Simulation summary

| formula | case | method | remark | distance between W and its nearest neighbor Si in the -2 charge state [Å] |
|---|---|---|---|---|
| hexagonal molybdenum disilicide | Wᵢ center | DD-RSH-CAM | the guest may have taken a host atom's site; this charge state isn't settled | 2.44 |